DFT results

SrLaAg2Si2 (Pmma), on the lattice of SrLaZn2Si2 by PBEsol+D3(BJ) => density of states within about 0.4 eV of the Fermi level 0.496 states/eV per atom
La4PtSeS2 (#65) by HSE06 => density of states within about 0.4 eV of the Fermi level 0.504 states/eV per atom
sigma-phase Ta2Al, -0.5% [100] uniaxial strain by optPBE-vdW => density of states within about 0.4 eV of the Fermi level 0.638 states/eV per atom
Mg3PdAu5Zn3 (#44), +1% [100] uniaxial strain by HSE06 => density of states within about 0.4 eV of the Fermi level 0.227 states/eV per atom, energy relative to the unstrained cell 0.656 meV/atom, uniaxial stress, positive in tension 0.784 GPa